DFT results

r2SCAN+rVV10 run on RP-structured Ca4Zr3O10, (001) film at +2% biaxial strain, space group Pc, the ideal Ruddlesden-Popper cell's axes a ≤ b (remark: not checked against measurements; the Ruddlesden-Popper cell can't hold tilts that may lower it) finished: ionic polarisation using formal charges = 21.7 μC cm⁻²
RPBE//rev-vdW-DF2 run on the reaction WCl6(g) + 3 CH3CH(CH3)OH(g) → W(s) + 3 CH3C(CH3)O(g) + 6 HCl(g) (remark: this method missed its lab check, putting depositions too far uphill) finished: electronic contribution to the reaction energy = 2.52 eV, reaction free energy ΔG(T = 200 °C, pi = 1 bar for each gas) = -1.88 eV, reaction free energy ΔG(T = 300 °C, pi = 1 bar for each gas) = -2.64 eV, reaction free energy ΔG(T = 400 °C, pi = 1 bar for each gas) = -3.41 eV